Calculated properties

Task: estimate the r2SCAN meta-GGA result for CoMnSi<sub>2</sub>N<sub>4</sub> (Pc).
Answer: largest atomic magnetic moment 3.83 μ_B, saturation magnetisation μ_0M_s 0.28 T and E(lowest non-FM order) − E(FM) -211 meV per magnetic atom

Task: estimate the DFT (PBEsol) result for BaBi<sub>2</sub>O<sub>4</sub> (C2/m).
Answer: calculated band gap 2.40 eV

Task: estimate the r2SCAN+rVV10 result for Sr<sub>3</sub>Fe<sub>2</sub>O<sub>4</sub>Cl<sub>2</sub> (I4/mmm).
Answer: formation energy -2.48 eV/atom

Q: What does PBE0 give for cubic RbClO4 (F-43m)?
A: The PBE0 band gap is 8.01 eV.